DFT results

| formula | symmetry | system | method | remark | density of states within about 0.2 eV of the Fermi level [states/eV per atom] |
|---|---|---|---|---|---|
| hcp Cu(0001) | P63/mmc | 6.2 Å film | GGA-PBEsol | doubtful | 0.359 |